HSE06 (relaxed in HSE06) gives interstitial H in amorphous In-Ga-Zn oxide (In:Ga:Zn = 5:1:3) (mean over samples, Fermi level at the conduction band minimum, against ½H2) (remark: a learned potential made the glass; the activation energy is too high, to judge by measurements) an E_f + Em (lowest formation energy, long-range migration barrier), q = +1 of -0.04 eV.
HISS predicts that H_i in a-In-Sn-O (In:Sn = 5:1) (model 5 (155 atoms/cell), Fermi level at EC, reservoir ½H₂) (remark: a learned potential made the glass; the activation energy is too high, to judge by measurements on In-Ga-Zn oxides) has an E_f + Em (lowest formation energy, long-range migration barrier), q = +1 of 0.20 eV.
DD-PBE0 gives H interstitial in 1:1:2 (In:Ga:Zn) amorphous In-Ga-Zn oxide (model 6 (162 atoms/cell), Fermi level at EC, reservoir ½H₂) (remark: a learned potential made the glass; the activation energy is too high, to judge by measurements) an E_f + Em (lowest formation energy, long-range migration barrier), q = +1 of 0.59 eV.
HISS predicts that H interstitial in 3:1:2 (In:W:Zn) amorphous In-W-Zn oxide (model 6 (155 atoms/cell), Fermi level at EC, reservoir ½H₂) (remark: a learned potential made the glass; the activation energy is too high, to judge by measurements on In-Ga-Zn oxides) has an E_f + Em (lowest formation energy, long-range migration barrier), q = +1 of 0.92 eV.
DD-PBE0 gives interstitial H in amorphous In-Ga oxide (In:Ga = 1:2) (180-atom sample no. 7, Fermi level at the conduction band minimum, against ½H2) (remark: a learned potential made the glass; the activation energy is too high, to judge by measurements) an E_f + Em (lowest formation energy, long-range migration barrier), q = +1 of 0.81 eV.
r2SCAN meta-GGA gives interstitial H in a-InGaZnO₄ cooled at a rate of 270 K ps⁻¹ (model 5 (168 atoms/cell), Fermi level at EC, reservoir ½H₂) (remark: a learned potential made the glass; the activation energy is too high, to judge by measurements) an E_f + Em (lowest formation energy, long-range migration barrier), q = +1 of -0.15 eV.
r2SCAN meta-GGA gives H_i in a-In-Si-O (In:Si = 5:1) (model 4 (155 atoms/cell), Fermi level at EC, reservoir ½H₂) (remark: a learned potential made the glass; the activation energy is too high, to judge by measurements on In-Ga-Zn oxides) an E_f + Em (lowest formation energy, long-range migration barrier), q = +1 of -0.04 eV.
HSE06 (relaxed in HSE06) gives interstitial H in amorphous In2O3 (in cells of 150 atoms) (model 6 (150 atoms/cell), Fermi level at EC, reservoir ½H₂) (remark: a learned potential made the glass; the activation energy is too high, to judge by measurements on In-Ga-Zn oxides) an E_f + Em (lowest formation energy, long-range migration barrier), q = +1 of -0.27 eV.
HISS gives interstitial H in amorphous In-Mg oxide (In:Mg = 5:1) (145-atom sample no. 2, Fermi level at the conduction band minimum, against ½H2) (remark: a learned potential made the glass; the activation energy is too high, to judge by measurements on In-Ga-Zn oxides) an E_f + Em (lowest formation energy, long-range migration barrier), q = +1 of 0.32 eV.
DD-PBE0 predicts that H_i in a-Sn-Zn-O (Sn:Zn = 1:1) (model 1 (155 atoms/cell), Fermi level at EC, reservoir ½H₂) (remark: a learned potential made the glass; the activation energy is too high, to judge by measurements on In-Ga-Zn oxides) has an E_f + Em (lowest formation energy, long-range migration barrier), q = +1 of 0.48 eV.
HSE06 (relaxed in HSE06) predicts that H_i in a-In-Ga-O (In:Ga = 1:1) (model 8 (180 atoms/cell), Fermi level at EC, reservoir ½H₂) (remark: a learned potential made the glass; the activation energy is too high, to judge by measurements) has an E_f + Em (lowest formation energy, long-range migration barrier), q = +1 of 0.50 eV.
HSE06 (relaxed in HSE06) gives interstitial H in amorphous In-Sn-Zn oxide (In:Sn:Zn = 1:1:1) (150-atom sample no. 2, Fermi level at the conduction band minimum, against ½H2) (remark: a learned potential made the glass; the activation energy is too high, to judge by measurements on In-Ga-Zn oxides) an E_f + Em (lowest formation energy, long-range migration barrier), q = +1 of -0.07 eV.
HSE06 hybrid DFT predicts that interstitial H in amorphous In-Ga-Sn-Zn oxide (In:Ga:Sn:Zn = 2:1:1:2) (mean over samples, Fermi level at the conduction band minimum, against ½H2) (remark: a learned potential made the glass; the activation energy is too high, to judge by measurements on In-Ga-Zn oxides) has an E_f + Em (lowest formation energy, long-range migration barrier), q = +1 of 0.15 eV.
HSE06 (relaxed in HSE06) predicts that H_i in a-In-Si-O (In:Si = 14:1) (mean over samples, EF = E_CBM, vs. ½H₂) (remark: a learned potential made the glass; the activation energy is too high, to judge by measurements on In-Ga-Zn oxides) has an E_f + Em (lowest formation energy, long-range migration barrier), q = +1 of -0.21 eV.
HISS gives H interstitial in 3:1:2 (In:Hf:Zn) amorphous In-Hf-Zn oxide (model 4 (145 atoms/cell), Fermi level at EC, reservoir ½H₂) (remark: a learned potential made the glass; the activation energy is too high, to judge by measurements on In-Ga-Zn oxides) an E_f + Em (lowest formation energy, long-range migration barrier), q = +1 of 0.78 eV.